Relaxed structures from a DFT study of these cases:
- an O vacancy with added 2 H near the interface of HfO2/SiO2 on Si0.75Ge0.25(001) strained to Si
- an O vacancy near the interface of HfO2/SiO2 on Si0.75Ge0.25(001) strained to Si

They can include metastable forms and reference structures, such as a clean host or a free molecule. Learned potentials proposed many of the starting structures, and made any amorphous part.

A periodic cell (Ge22H6Hf33O129Si100, charge +1, net moment 1 μB), relaxed in r2SCAN:
290
Lattice="10.8885 0 0 0 10.8885 0 1.0626 -0.3853 38.1647" pbc="T T T"
O 2.84 2.751 0.051
O 8.309 8.119 0.11
Si 4.043 3.85 0.221
Si 9.472 9.256 0.208
Si 1.592 1.736 0.318
Si 1.993 7.046 0.295
Si 4.062 9.375 0.276
Si 7.205 6.964 0.403
Si 7.499 1.791 0.481
Si 9.137 3.561 0.479
Ge 2.822 0.044 1.539
Si 0.24 8.126 1.505
Si 8.506 0.039 1.634
Si 5.672 2.761 1.605
Si 3.065 5.493 1.638
Ge 5.583 8.167 1.624
Ge 8.303 5.377 1.736
Ge 0.065 2.743 1.755
Si 4.289 1.364 2.938
Ge 1.551 4.198 2.997
Si 9.804 6.778 2.969
Si 1.516 9.513 2.974
Ge 7.011 9.601 2.969
Si 6.911 4.079 3.135
Si 4.332 6.796 3.11
Si 9.762 1.285 3.171
Si 5.609 0.031 4.376
Ge 2.927 2.726 4.36
Si 8.344 2.704 4.43
Si 0.2 5.496 4.44
Si 2.91 8.191 4.373
Ge 8.395 8.151 4.351
Si 5.648 5.465 4.516
Si 0.252 10.836 4.472
Si 1.583 1.36 5.81
Si 6.973 1.359 5.758
Si 4.254 4.098 5.787
Si 9.732 4.086 5.788
Si 1.564 6.845 5.761
Si 7.037 6.823 5.833
Si 4.282 9.541 5.776
Si 9.731 9.514 5.776
Ge 8.353 -0.001 7.147
Ge 5.609 2.712 7.148
Si 2.961 0.036 7.175
Si 0.208 2.725 7.173
Ge 2.904 5.474 7.169
Si 8.409 5.465 7.181
Ge 11.059 8.141 7.169
Si 5.655 8.191 7.179
Si 9.734 1.363 8.543
Ge 6.998 4.109 8.55
Ge 1.554 9.561 8.543
Si 4.29 1.37 8.594
Si 1.542 4.101 8.563
Si 4.313 6.813 8.557
Si 9.722 6.795 8.611
Si 7.006 9.536 8.579
Si 5.686 0.036 9.949
Si 11.032 -0.009 9.927
Si 2.949 2.79 9.918
Ge 8.358 2.697 9.971
Si 11.098 5.448 9.968
Si 5.636 5.461 9.954
Ge 2.942 8.168 9.955
Si 8.361 8.181 9.959
Si 1.548 1.392 11.146
Si 9.699 4.121 11.305
Si 6.979 6.827 11.302
Si 4.345 9.563 11.273
Si 7.002 1.343 11.431
Si 4.317 4.113 11.376
Si 1.561 6.804 11.359
Si 9.696 9.533 11.379
Ge 2.953 0.102 12.523
Ge 11.055 2.66 12.559
Si 2.99 5.528 12.733
Ge 8.353 5.508 12.726
Ge 5.661 8.207 12.727
Si 11.088 8.166 12.725
Si 8.322 -0.051 12.827
Si 5.668 2.749 12.802
Ge 1.577 4.058 13.905
Si 1.639 9.594 13.903
Si 4.304 1.31 14.088
Si 9.759 1.311 14.068
Si 7.021 4.134 14.203
Si 4.246 6.947 14.203
Si 9.741 6.854 14.168
Ge 7.039 9.441 14.367
Si 2.658 2.475 15.236
Si 0.532 0.186 15.313
Si 10.936 5.189 15.258
Si 8.733 2.953 15.35
Si 3.248 8.788 15.395
Si 5.079 10.397 15.414
Si 5.847 5.793 15.461
O 1.567 1.375 15.762
Si 8.567 8.07 15.837
O 9.854 4.061 15.853
O 7.113 6.838 16.195
H 0.839 5.786 16.358
O 3.116 3.234 16.608
O 8.189 2.162 16.687
O 11.163 10.297 16.748
H 5.318 -0.047 16.821
O 5.114 5.454 16.892
O 2.438 8.67 16.866
H 7.03 6.774 17.163
Si 1.203 9.35 17.691
O 6.516 3.609 18.008
Si 2.612 3.294 18.137
O 10.039 5.822 18.136
Si 9.651 7.413 18.139
Si 7.852 2.704 18.167
O 1.088 3.888 18.249
Si 5.304 4.639 18.272
O 11.08 8.221 18.294
O 9.237 3.39 18.715
O 2.677 1.819 18.789
O 3.847 4.149 18.812
Si 10.521 4.42 18.795
O 1.843 10.181 18.946
O 7.325 1.545 19.149
O 5.941 5.608 19.416
O 8.87 7.667 19.639
Si 2.031 0.699 19.741
O 11.437 1.255 20.135
O 6.567 10.099 20.16
Si 7.452 0.568 20.411
O 10.758 4.708 20.368
O 9.056 0.268 20.512
Si 6.399 5.262 20.932
H 11.27 8.336 20.998
O 2.884 0.535 21.108
Si 10.289 1.02 21.21
O 7.83 4.581 21.222
Si 9.122 7.949 21.201
O 10.501 8.835 21.348
O 5.277 4.266 21.582
O 6.45 6.758 21.601
Hf 5.978 8.873 21.551
O 7.062 1.188 21.844
O 3.174 5.795 21.783
O 4.116 8.258 21.861
Hf 9.725 4.462 21.954
O 9.995 2.406 22.071
O 7.972 8.68 22.13
O 9.343 6.619 22.151
O 1.542 7.806 22.238
O 2.896 3.159 22.341
Si 3.877 4.436 22.33
O 10.754 0.151 22.512
Si 3.008 7.251 22.454
O 5.245 10.384 22.774
Hf 3.216 1.081 22.981
O 11.289 4.816 23.282
Hf 0.692 9.302 23.331
Hf 7.619 6.69 23.442
O 2.521 9.978 23.533
Hf 6.527 0.899 23.744
O 1.53 1.789 23.778
O 4.92 2.055 23.809
O 6.476 5.104 23.904
O 3.81 4.71 23.971
Hf 10.396 1.548 24.133
O 8.859 4.896 24.067
O 3.341 7.303 24.13
O 5.884 7.71 24.073
O 8.374 2.014 24.171
Hf 1.859 3.811 24.296
Hf 4.424 9.271 24.353
O 11.458 7.834 24.764
Hf 10.428 6.02 24.883
O 8.747 7.465 24.916
O 10.676 10.608 24.913
O 6.252 10.147 25.04
Hf 7.483 3.653 25.103
Hf 5.04 5.995 25.077
O 3.755 0.358 25.257
O 11.014 3.079 25.391
O 1.39 5.49 25.589
O 6.571 1.681 25.767
O 2.723 2.992 25.997
O 5.597 4.091 25.963
Hf 4.602 2.261 26.144
Hf 2.14 7.325 26.127
O 3.72 8.748 26.211
O 6.691 6.287 26.426
O 3.75 6.039 26.619
O 8.611 9.739 26.674
O 9.804 6.005 26.752
Hf 8.295 7.575 26.933
Hf 6.799 10.609 26.934
O 1.475 0.776 27.023
O 8.005 3.751 26.996
O 1.252 9.103 27.011
Hf 10.505 10.429 26.964
Hf 3.012 10.445 27.085
O 9.938 1.469 27.154
Hf 0.951 2.71 27.298
O 4.778 0.659 27.556
O 6.499 8.765 27.725
Hf 6.486 4.844 27.949
O 5.033 3.242 28.19
O 1.898 6.906 28.194
O 9.928 7.923 28.218
O 10.409 3.919 28.333
O 7.356 1.044 28.367
O 2.324 3.749 28.434
Hf 8.881 2.499 28.517
Hf 3.275 5.52 28.61
O 7.982 6.124 28.645
Hf 9.921 5.841 28.922
O 5.191 6.242 28.962
O 2.749 9.683 29.031
O 10.605 10.336 29.028
Hf 11.68 8.507 29.149
Hf 5.667 1.712 29.391
O 0.927 1.868 29.479
O 7.273 3.444 29.52
Hf 5.762 8.215 29.54
O 5.454 10.412 29.871
O 3.745 1.453 30.015
Hf 2.377 2.927 30.346
O 11.08 6.902 30.259
O 9.289 1.898 30.404
O 2.947 5.056 30.501
O 7.36 8.099 30.533
Hf 10.897 0.492 30.746
Hf 3.622 10.311 30.676
O 9.52 4.668 30.861
O 4.377 8.387 30.997
O 0.869 9.344 31.046
O 5.823 2.519 31.363
Hf 7.91 3.242 31.534
O 1.952 0.835 31.731
O 1.043 3.677 31.753
Si 10.563 4.482 32.081
Si 7.699 8.361 32.096
O 3.473 3.335 32.228
O 7.065 4.924 32.209
Hf 11.153 7.842 32.318
O 9.866 0.104 32.416
O 2.382 7.179 32.399
O 9.162 7.803 32.353
O 7.466 9.921 32.413
Hf 2.499 5.153 32.608
O 7.766 1.676 32.722
Si 4.823 2.579 32.662
O 11.223 5.781 32.764
O 3.215 9.806 32.814
O 6.479 7.572 32.925
Si 8.382 0.228 33.05
O 4.273 1.078 33.001
Si 2.755 0.449 33.126
O 4.711 5.91 33.077
Hf 4.044 7.91 33.119
O 9.736 3.555 33.165
Si 6.361 5.91 33.247
O 5.433 3.3 33.987
O 11.178 8.706 34.087
O 1.928 0.746 34.439
O 2.429 5.163 34.556
O 8.221 0.042 34.665
O 7.171 5.803 34.652
Si 9.964 3.401 34.841
O 3.399 7.569 34.954
O 11.493 2.848 35.161
O 3.473 2.521 35.443
O 8.765 2.474 35.358
O 9.628 4.883 35.372
O 9.244 7.439 35.377
Si 5.099 2.778 35.524
Si 10.739 8.112 35.523
O 6.173 1.541 35.643
Si 1.944 1.933 35.565
Si 8.481 6.026 35.608
Si 2.421 6.407 35.596
Si 7.784 1.213 35.695
O 11.801 6.938 35.847
O 5.433 3.773 36.769
O 10.811 9.181 36.767
O 1.849 1.25 37.025
O 2.829 5.84 37.059
O 7.879 5.941 37.108
O 8.124 0.756 37.192
H 5.775 9.564 37.232
H 10.684 3.605 37.316
O 4.01 7.891 37.954

A periodic cell (Ge22H6Hf33O129Si100, charge +2), relaxed in r2SCAN:
290
Lattice="10.8885 0 0 0 10.8885 0 1.0626 -0.3853 38.1647" pbc="T T T"
O 2.839 2.719 0.075
O 8.301 8.09 0.134
Si 4.041 3.818 0.232
Si 9.465 9.225 0.221
Si 1.586 1.706 0.314
Si 1.982 7.008 0.303
Si 4.051 9.339 0.284
Si 7.196 6.932 0.397
Si 7.491 1.757 0.486
Si 9.127 3.522 0.488
Ge 2.804 0.005 1.54
Si 0.225 8.08 1.511
Si 8.489 0 1.64
Si 5.66 2.715 1.611
Si 3.05 5.451 1.646
Ge 5.567 8.119 1.624
Ge 8.28 5.335 1.735
Ge 0.049 2.692 1.758
Si 4.271 1.316 2.937
Ge 1.533 4.148 2.993
Si 9.785 6.728 2.965
Si 1.5 9.465 2.974
Ge 6.993 9.553 2.963
Si 6.895 4.032 3.137
Si 4.316 6.748 3.112
Si 9.746 1.235 3.176
Ge 8.369 8.096 4.34
Si 5.584 -0.028 4.369
Si 8.321 2.649 4.43
Ge 2.901 2.67 4.353
Si 0.173 5.436 4.432
Si 2.887 8.134 4.372
Si 5.622 5.406 4.518
Si 0.229 10.776 4.473
Si 6.946 1.294 5.748
Si 1.56 1.3 5.804
Si 4.224 4.034 5.782
Si 9.709 4.027 5.782
Si 1.538 6.778 5.752
Si 7.015 6.767 5.821
Si 9.703 9.447 5.771
Si 4.259 9.48 5.769
Ge 8.319 -0.072 7.138
Ge 5.57 2.634 7.135
Si 2.934 -0.033 7.164
Si 11.066 2.657 7.164
Ge 2.866 5.399 7.164
Si 8.378 5.402 7.165
Si 5.625 8.121 7.168
Ge 11.025 8.062 7.158
Si 9.7 1.292 8.525
Ge 6.96 4.041 8.514
Si 4.278 6.739 8.537
Ge 1.519 9.486 8.517
Si 4.256 1.294 8.591
Si 1.511 4.018 8.565
Si 9.694 6.711 8.605
Si 6.971 9.463 8.57
Si 11.006 -0.081 9.901
Si 5.646 -0.046 9.947
Ge 8.307 2.626 9.931
Si 2.906 2.695 9.926
Si 5.585 5.366 9.923
Ge 2.896 8.086 9.927
Si 8.332 8.104 9.939
Si 11.054 5.348 9.97
Si 1.507 1.291 11.163
Si 6.944 6.724 11.245
Si 9.659 3.99 11.3
Si 1.53 6.711 11.331
Si 4.271 9.491 11.254
Si 9.672 9.465 11.345
Si 6.959 1.29 11.401
Si 4.28 4.018 11.368
Ge 2.894 0.003 12.567
Ge 10.986 2.514 12.587
Ge 5.573 8.069 12.631
Si 2.923 5.404 12.712
Ge 8.28 5.378 12.674
Si 11.078 8.103 12.677
Si 8.322 -0.071 12.768
Si 5.61 2.644 12.81
Ge 1.505 3.934 13.898
Si 9.72 6.736 14.028
Si 1.611 9.466 13.96
Si 4.222 1.242 14.134
Ge 6.879 9.464 14.133
Si 9.744 1.163 14.174
Si 6.993 4 14.201
Si 4.192 6.825 14.152
Si 10.904 5.133 15.237
Si 2.543 2.369 15.303
Si 8.228 7.952 15.342
Si 8.73 2.875 15.393
Si 5.749 5.637 15.408
Si 3.253 8.639 15.413
Si 5.024 10.31 15.409
Si 0.521 -0.027 15.465
O 1.511 1.22 15.874
O 9.837 4.016 15.887
O 7.055 6.758 16.017
H 0.841 5.75 16.298
O 2.952 3.228 16.631
H 8.74 8.461 16.642
O 8.201 2.157 16.768
H 5.396 10.678 16.806
O 5.076 5.463 16.889
O 2.545 8.461 16.922
O 11.233 9.98 16.875
H 7.02 6.784 16.985
Si 1.386 9.153 17.845
O 9.955 5.918 17.916
O 6.482 3.653 17.98
Si 7.803 2.747 18.213
Si 2.559 3.288 18.191
Si 5.265 4.669 18.292
O 1.023 3.91 18.379
Si 10.434 4.508 18.665
O 0.592 7.953 18.666
O 2.636 1.826 18.829
O 9.174 3.51 18.76
O 3.803 4.168 18.802
O 2.081 10.131 18.93
Si 10.338 6.935 19.149
O 7.273 1.616 19.194
O 5.901 5.637 19.426
Si 2.099 0.635 19.786
O 9.141 7.704 19.92
O 10.63 5.472 20.098
O 0.585 1.026 20.162
O 6.597 10.137 20.156
Si 7.456 0.617 20.441
O 9.052 0.36 20.53
Si 6.37 5.323 20.959
O 2.993 0.553 21.119
Si 10.279 1.158 21.221
O 7.856 4.76 21.216
O 10.028 2.75 21.525
Si 9.22 8.167 21.501
Hf 5.938 8.903 21.523
O 5.296 4.271 21.597
O 6.358 6.801 21.636
O 10.398 9.158 21.736
O 7.042 1.269 21.846
O 3.218 5.817 21.836
Hf 9.745 4.633 21.979
O 4.09 8.305 22.027
O 7.845 8.705 22.241
O 1.495 7.755 22.341
O 2.894 3.18 22.359
Si 3.897 4.44 22.369
O 9.41 6.767 22.352
Si 2.969 7.252 22.544
O 10.643 0.537 22.678
O 5.327 10.375 22.781
Hf 3.181 1.094 23.021
O 11.346 4.863 23.235
Hf 0.664 9.331 23.35
Hf 7.581 6.726 23.484
O 2.531 10.024 23.479
Hf 6.601 0.888 23.737
O 4.943 2.031 23.798
O 1.54 1.839 23.898
O 3.856 4.679 24.015
O 8.912 4.887 23.982
O 6.512 5.091 23.966
O 8.495 2.044 24.132
O 3.34 7.285 24.211
O 5.876 7.688 24.178
Hf 1.86 3.859 24.339
Hf 4.409 9.257 24.32
Hf 10.444 1.507 24.489
O 11.467 7.87 24.826
Hf 10.457 6.078 24.87
O 8.726 7.463 24.956
O 10.73 10.497 24.997
Hf 7.538 3.652 25.137
Hf 5.063 5.979 25.148
O 6.221 10.185 25.067
O 3.724 0.383 25.213
O 11.057 3.217 25.485
O 1.42 5.541 25.58
O 6.651 1.721 25.701
Hf 4.599 2.243 25.927
O 2.766 3.034 26.048
O 5.632 4.056 26.051
Hf 2.177 7.349 26.182
O 3.739 8.815 26.216
O 6.723 6.296 26.476
O 9.841 6.025 26.75
O 3.785 6.062 26.665
O 8.586 9.769 26.671
Hf 6.79 -0.261 26.948
O 1.453 0.793 26.994
O 9.91 1.434 26.997
O 8.056 3.781 27.017
Hf 8.315 7.604 26.958
Hf 10.502 10.332 27.034
O 1.323 9.129 27.063
Hf 3.021 10.505 27.093
Hf 1.019 2.742 27.359
O 4.755 0.863 27.499
O 6.515 8.791 27.722
Hf 6.559 4.914 28.029
O 10.024 8.026 28.136
O 1.986 6.917 28.249
O 7.319 1.121 28.338
O 10.426 3.905 28.341
Hf 8.919 2.465 28.479
O 4.973 3.627 28.535
O 2.317 3.807 28.475
Hf 3.423 5.5 28.66
O 8.077 6.188 28.682
Hf 10.002 5.848 28.894
O 5.281 6.361 29.005
O 2.79 9.761 29.048
O 10.648 10.377 29.066
Hf 0.879 8.521 29.172
Hf 5.657 1.88 29.366
O 0.975 1.89 29.475
O 7.371 3.466 29.513
Hf 5.806 8.308 29.566
O 5.472 10.478 29.806
O 3.783 1.516 30.029
O 11.083 6.942 30.252
O 9.329 1.89 30.381
Hf 2.41 2.974 30.367
O 2.96 5.107 30.534
O 7.428 8.174 30.523
Hf 3.679 10.375 30.689
Hf 10.946 0.521 30.771
O 9.584 4.677 30.866
O 4.43 8.465 31.035
O 0.923 9.367 31.065
O 5.885 2.54 31.37
Hf 7.978 3.259 31.529
O 1.998 0.87 31.738
O 1.088 3.687 31.795
Si 10.61 4.506 32.098
Si 7.742 8.394 32.096
O 3.533 3.375 32.225
O 7.099 4.935 32.194
Hf 11.187 7.873 32.331
O 9.911 0.12 32.433
O 2.419 7.216 32.416
O 9.199 7.831 32.372
O 7.498 9.951 32.427
Hf 2.549 5.186 32.621
O 7.826 1.706 32.735
Si 4.875 2.608 32.661
O 11.267 5.813 32.767
O 3.248 9.839 32.843
O 6.521 7.59 32.906
O 4.312 1.108 32.995
Si 8.424 0.25 33.056
Si 2.793 0.481 33.135
O 4.744 5.939 33.076
Hf 4.076 7.947 33.137
O 9.771 3.582 33.178
Si 6.396 5.931 33.226
O 5.465 3.319 34.002
O 11.206 8.723 34.109
O 1.95 0.775 34.437
O 2.458 5.168 34.571
O 7.2 5.816 34.636
O 8.259 0.055 34.671
Si 9.987 3.415 34.852
O 3.432 7.573 34.977
O 11.515 2.868 35.182
O 8.792 2.486 35.38
O 9.653 4.894 35.39
O 9.265 7.445 35.393
O 3.497 2.529 35.461
Si 5.123 2.783 35.528
Si 10.761 8.115 35.534
O 6.197 1.546 35.645
Si 1.964 1.95 35.569
Si 8.499 6.032 35.603
Si 2.447 6.412 35.604
Si 7.809 1.221 35.695
O 11.829 6.949 35.865
O 5.446 3.757 36.795
O 10.815 9.17 36.794
O 1.856 1.246 37.022
O 2.834 5.813 37.066
O 7.877 5.932 37.098
O 8.131 0.741 37.192
H 5.77 9.527 37.243
H 10.681 3.57 37.331
O 3.993 7.861 37.978

A periodic cell (Ge22H6Hf33O129Si100, charge +1, net moment 1 μB), relaxed in r2SCAN:
290
Lattice="10.8885 0 0 0 10.8885 0 1.0626 -0.3853 38.1647" pbc="T T T"
O 2.841 2.717 0.063
O 8.305 8.087 0.12
Si 4.042 3.817 0.238
Si 9.467 9.225 0.226
Si 1.589 1.705 0.321
Si 1.984 7.009 0.31
Si 4.052 9.339 0.289
Si 7.198 6.934 0.402
Si 7.492 1.756 0.494
Si 9.128 3.521 0.493
Ge 2.807 0.004 1.546
Si 0.227 8.081 1.517
Si 8.489 -0.002 1.645
Si 5.661 2.715 1.618
Ge 5.57 8.121 1.629
Ge 8.283 5.336 1.738
Si 3.05 5.45 1.651
Ge 0.052 2.694 1.762
Si 4.273 1.317 2.946
Ge 1.536 4.148 3.002
Si 9.787 6.729 2.972
Si 1.502 9.466 2.982
Ge 6.995 9.553 2.972
Si 6.899 4.033 3.143
Si 4.318 6.749 3.117
Si 9.748 1.236 3.18
Ge 8.372 8.096 4.349
Si 5.586 -0.026 4.379
Ge 2.904 2.67 4.364
Si 8.324 2.651 4.437
Si 0.176 5.438 4.441
Si 2.891 8.136 4.38
Si 5.625 5.409 4.523
Si 0.23 10.778 4.481
Si 1.561 1.299 5.815
Si 6.949 1.297 5.758
Si 4.228 4.037 5.789
Si 9.712 4.028 5.793
Si 1.542 6.781 5.761
Si 7.016 6.768 5.831
Si 9.705 9.448 5.779
Si 4.261 9.482 5.781
Ge 8.321 -0.073 7.146
Ge 5.573 2.639 7.145
Si 2.935 -0.031 7.178
Si 11.069 2.657 7.177
Ge 2.872 5.402 7.173
Si 8.38 5.405 7.175
Si 5.629 8.124 7.179
Ge 11.027 8.065 7.166
Si 9.702 1.289 8.537
Ge 6.962 4.046 8.525
Si 4.282 6.744 8.548
Ge 1.517 9.488 8.53
Si 4.259 1.298 8.602
Si 1.518 4.021 8.574
Si 9.694 6.717 8.613
Si 6.973 9.467 8.582
Si 11.003 -0.083 9.917
Ge 8.307 2.625 9.935
Si 2.913 2.7 9.939
Si 5.591 5.373 9.936
Ge 2.898 8.088 9.934
Si 5.65 -0.039 9.956
Si 11.059 5.355 9.97
Si 8.338 8.111 9.951
Si 1.511 1.292 11.169
Si 9.661 3.997 11.291
Si 1.532 6.713 11.34
Si 6.952 6.731 11.259
Si 4.279 9.488 11.258
Si 6.963 1.296 11.415
Si 4.291 4.023 11.384
Si 9.672 9.467 11.373
Ge 2.899 0 12.568
Ge 10.983 2.52 12.581
Ge 5.571 8.081 12.639
Si 2.933 5.416 12.716
Ge 8.299 5.375 12.666
Si 11.074 8.093 12.695
Si 8.316 -0.072 12.785
Si 5.622 2.662 12.825
Ge 1.508 3.939 13.888
Si 9.709 6.729 14.042
Si 1.613 9.465 13.963
Si 4.222 1.253 14.127
Ge 6.881 9.463 14.145
Si 9.744 1.173 14.175
Si 7.008 4.033 14.21
Si 4.198 6.837 14.157
Si 10.906 5.131 15.225
Si 2.542 2.369 15.281
Si 8.264 7.985 15.334
Si 0.514 -0.022 15.448
Si 8.745 2.902 15.377
Si 5.76 5.66 15.396
Si 3.264 8.643 15.401
Si 5.014 10.309 15.385
O 1.51 1.224 15.865
O 9.87 4.008 15.928
O 7.046 6.789 16.026
H 0.858 5.755 16.275
O 2.958 3.222 16.619
H 8.756 8.474 16.651
O 8.192 2.179 16.75
H 5.395 10.697 16.776
O 5.078 5.461 16.883
H 6.798 7.055 16.928
O 2.539 8.452 16.916
O 11.234 9.998 16.878
Si 1.385 9.156 17.825
O 9.963 5.923 17.899
O 6.462 3.636 18.02
Si 7.799 2.75 18.195
Si 2.559 3.29 18.171
Si 5.255 4.674 18.279
O 1.02 3.904 18.37
Si 10.428 4.504 18.625
O 0.585 7.966 18.671
O 2.637 1.834 18.829
O 9.164 3.515 18.765
O 3.791 4.177 18.798
O 2.082 10.126 18.928
Si 10.337 6.936 19.129
O 7.304 1.597 19.176
O 5.881 5.639 19.432
Si 2.097 0.634 19.765
O 9.14 7.691 19.923
O 10.62 5.464 20.084
O 0.583 1.027 20.153
O 6.601 10.132 20.154
Si 7.461 0.613 20.429
O 9.053 0.34 20.553
Si 6.359 5.315 20.95
O 2.983 0.552 21.112
Si 10.284 1.148 21.216
O 7.849 4.77 21.235
O 10.025 2.735 21.54
Si 9.222 8.154 21.498
Hf 5.941 8.891 21.506
O 5.297 4.258 21.603
O 6.34 6.79 21.643
O 10.394 9.15 21.744
O 7.034 1.271 21.832
O 3.222 5.813 21.839
Hf 9.752 4.631 21.945
O 4.094 8.304 22.057
O 7.841 8.686 22.234
O 1.497 7.748 22.345
O 2.888 3.177 22.358
Si 3.897 4.432 22.368
O 9.42 6.761 22.361
Si 2.969 7.244 22.55
O 10.666 0.525 22.671
O 5.331 10.366 22.771
Hf 3.178 1.086 23.004
O 11.341 4.854 23.23
Hf 0.666 9.327 23.347
Hf 7.577 6.7 23.468
O 2.533 10.021 23.479
Hf 6.6 0.882 23.719
O 4.94 2.022 23.788
O 1.545 1.835 23.898
O 3.856 4.667 24.017
O 8.909 4.877 23.978
O 6.507 5.072 23.975
O 8.494 2.03 24.128
O 3.335 7.27 24.218
O 5.876 7.668 24.187
Hf 1.857 3.854 24.332
Hf 4.415 9.243 24.307
Hf 10.447 1.502 24.47
O 11.461 7.87 24.826
Hf 10.45 6.076 24.853
O 8.713 7.452 24.948
O 10.728 10.498 24.995
Hf 7.542 3.642 25.134
O 6.224 10.176 25.056
O 3.728 0.374 25.213
Hf 5.062 5.969 25.152
O 11.056 3.205 25.481
O 1.412 5.536 25.573
O 6.649 1.713 25.691
Hf 4.595 2.235 25.91
O 2.764 3.03 26.047
O 5.633 4.045 26.063
Hf 2.172 7.342 26.177
O 3.737 8.807 26.208
O 6.716 6.293 26.484
O 9.837 6.023 26.739
O 3.779 6.052 26.666
O 8.588 9.765 26.667
Hf 6.795 -0.258 26.933
Hf 8.313 7.597 26.947
O 1.455 0.787 26.996
O 9.912 1.429 27.008
O 8.055 3.775 27.017
Hf 10.504 10.33 27.032
O 1.324 9.125 27.061
Hf 3.026 10.499 27.084
Hf 1.018 2.736 27.353
O 4.753 0.868 27.496
O 6.509 8.799 27.718
Hf 6.559 4.91 28.031
O 10.026 8.02 28.13
O 1.982 6.911 28.246
O 7.316 1.121 28.333
O 10.427 3.903 28.337
Hf 8.92 2.463 28.479
O 2.313 3.805 28.474
O 4.967 3.64 28.559
Hf 3.426 5.495 28.66
O 8.08 6.183 28.681
Hf 10.005 5.848 28.885
O 5.28 6.367 29.005
O 2.795 9.754 29.044
O 10.648 10.37 29.066
Hf 0.881 8.517 29.169
Hf 5.654 1.879 29.365
O 0.973 1.886 29.477
O 7.37 3.462 29.514
Hf 5.803 8.314 29.562
O 5.47 10.485 29.812
O 3.779 1.515 30.027
O 11.082 6.941 30.248
O 9.329 1.884 30.38
Hf 2.408 2.975 30.365
O 2.952 5.108 30.534
O 7.426 8.178 30.518
Hf 3.674 10.374 30.689
Hf 10.947 0.517 30.77
O 9.585 4.671 30.864
O 4.431 8.466 31.034
O 0.928 9.363 31.063
O 5.886 2.535 31.371
Hf 7.979 3.256 31.529
O 1.997 0.866 31.738
O 1.088 3.682 31.797
Si 10.61 4.503 32.097
Si 7.743 8.392 32.092
O 3.535 3.375 32.221
O 7.099 4.932 32.193
Hf 11.188 7.871 32.331
O 9.912 0.116 32.432
O 2.42 7.213 32.415
O 9.2 7.829 32.363
O 7.5 9.948 32.427
Hf 2.549 5.183 32.623
O 7.828 1.702 32.732
Si 4.875 2.606 32.662
O 11.268 5.81 32.764
O 3.248 9.837 32.844
O 6.523 7.587 32.901
O 4.31 1.107 32.993
Si 8.425 0.247 33.059
Si 2.791 0.479 33.136
O 4.746 5.938 33.074
Hf 4.076 7.945 33.138
O 9.77 3.581 33.178
Si 6.398 5.928 33.226
O 5.465 3.317 34.001
O 11.202 8.723 34.105
O 1.948 0.773 34.438
O 2.462 5.17 34.57
O 7.202 5.815 34.634
O 8.26 0.054 34.672
Si 9.988 3.414 34.855
O 3.433 7.573 34.974
O 11.517 2.866 35.178
O 8.79 2.484 35.374
O 9.653 4.894 35.387
O 9.265 7.445 35.385
O 3.497 2.527 35.453
Si 5.123 2.782 35.531
Si 10.759 8.116 35.535
O 6.198 1.544 35.64
Si 1.965 1.947 35.573
Si 8.499 6.033 35.607
Si 2.448 6.412 35.608
Si 7.809 1.219 35.7
O 11.828 6.947 35.852
O 5.447 3.756 36.795
O 10.818 9.169 36.792
O 1.859 1.244 37.022
O 2.832 5.817 37.068
O 7.877 5.934 37.098
O 8.133 0.743 37.193
H 5.767 9.526 37.245
H 10.674 3.56 37.328
O 3.996 7.859 37.974
